DFT results

Formula; System; Method; Remark; Infrared intensity I_⊥ (per cell, field perpendicular to the surface plane) [km/mol]
Si(100)-(2×1), with one H on each dimer atom; "band of the rock of CH3 bonded to C (mixed with the rock of CH2 bonded to two C; rock of CH2 bonded to C and Si; one mode per cell) at the reacting site after the step Si-H* + Si(nPr)(OMe)3 → Si-Si(nPr)(OMe)2* + MeOH, 1.2 nm² cell"; rev-vdW-DF2; "not checked against measurements; the product may have lower forms"; 18
SiO2(101) (α-cristobalite, 4.9 single silanols/nm²); band of the bend of OH bonded to Hf and Si (one mode per cell) at the reacting site after the step O-HfCl3* + tBuOH → O-HfCl2(OtBu)* + HCl (earlier: HfCl4 binds at O-H and loses Cl as HCl), 1.6 nm² cell; DFT (PBEsol); "not checked against measurements; the product may have lower forms"; 260